HSE06+D3(BJ) predicts that a two-dimensional crystal of Br1 Cl1 Zr1 (R3m, #160) (3 layers) has a theoretical bandgap energy of 0.72 eV.

hybrid DFT (HSE06) gives a neutral Se-on-Sn antisite in Pb3 S1 Se3 Sn1 (P1, #1) (32-atom cell) a mean radial shift ⟨Δr⟩ of the defect's first neighbours (negative if inward) of 0.062 Å and a largest host-atom relaxation distance of 0.571 Å.

DFT (PBEsol) gives the (10-10) surface of Zr2Co3Al (P63/mmc) (4.4 Å film) a surface energy per unit area of 2.48 J m-2.

DFT (r2SCAN) gives Mn5 Nb1 V4(101) (P4/mmm, #123) (11.3 Å film) an E_vac − EF of 3.94 eV.

DFT (PBEsol) gives a neutral vacancy on the Mn sublattice (7-fold site) in Mn1 Se1 (R3̄m, #166) (24-atom cell) (remark: not the ground state) a spin polarization around the Fermi energy of -6.40 %, a cell spin magnetic moment of 43.62 Bohr magnetons and a largest local magnetic moment (spin contribution) of 3.861 Bohr magnetons.

rev-vdW-DF2 predicts that O2 S1 Te1 Zr2 (Imma, #74) has an E_form of -2.46 eV atom⁻¹.

DFT (LDA) gives Al1 Cu1 Zn2(100) (Pmmn, #59) (6.4 Å film) a density of states N(E) averaged over approximately EF ± 0.2 eV of 0.326 states/eV per atom.

DFT (PBEsol) gives As2 Cd1 Sn2(112̄0) (R3̄m, #166) (8.1 Å film) an E_vac − EF of 4.56 eV.

DFT (PBEsol) gives a neutral In-on-P antisite (site 4 of 4) in In7P4As2Sb (Cm) (42-atom cell) (remark: doubtful: the moment doesn't fit the electron count, so bands are partly filled on this k-mesh) a cell spin magnetic moment of 1.096 Bohr magnetons and a largest local magnetic moment (spin contribution) of 0.119 Bohr magnetons.

PET-MAD-S 1.6 (machine-learned potential) gives Mo6 Ta1 Ti2 (C2/m, #12) a bulk modulus K of 169 GPa.

EAM (force field) predicts that Ag1 Cu6 (R3̄, #148) has a bulk modulus K of 142 GPa.

DFT (r2SCAN) gives a neutral vacancy on the Sr sublattice in La1 Rh4 Sb3 Sr2 (P4̄m2, #115) (30-atom cell) a mean radial shift ⟨Δr⟩ of the defect's first neighbours (negative if inward) of -0.039 Å and a largest host-atom relaxation distance of 0.530 Å.